Computed values

Task: estimate the GGA-PBEsol result for RbGaTe2 (space group I4/mcm).
Answer: bulk modulus 19 GPa

Q: What does GGA-PBEsol give for CuHg$_2$InSe$_4$ (space group I-4) (ε$_{biax}$ = -0.5% in the (001) plane)?
A: The energy relative to the unstrained cell is 0.200 meV/atom and the mean in-plane stress, positive in tension is -0.249 GPa.

Task: estimate the SevenNet-0 (machine-learned potential) result for Ag$_2$Br$_4$Zn (space group I-4).
Answer: lowest optical phonon at the zone centre (negative if imaginary) 22.55 cm⁻¹

Q: What does GGA-PBEsol give for CrAg8 (space group I4/mmm) (remark: without LO-TO splitting)?
A: The highest zone-center phonon is 186 cm-1.